First-principles data

When L12 CoPt3 (+3% biaxial strain in the (001) plane, other dimensions held) is calculated with r²SCAN, the mean distance to the nearest neighbour is 2.778 Å, the shortest distance from Co to its first shell of neighbours is 2.778 Å and the longest distance from Co to its first shell of neighbours is 2.819 Å.

When CoCu5 [P4/mmm] (on the lattice of CoPt5) is calculated with r²SCAN, the mean distance to the nearest neighbour is 2.733 Å and the mean distance from the Cu site to its 12 nearest neighbours is 2.746 Å.

When Ta3FeRh2 [P4/mmm] (on the lattice of Hf3FeRh2) is calculated with r²SCAN, the mean distance to the nearest neighbour is 2.760 Å and the mean distance from the Ta site to its 14 nearest neighbours is 2.980 Å.

When Te2P2Se [R-3m] (on the lattice of Te2As2Se) is calculated with HSE06+D3, the mean distance to the nearest neighbour is 2.723 Å and the mean distance from the P site to its 6 nearest neighbours is 2.730 Å.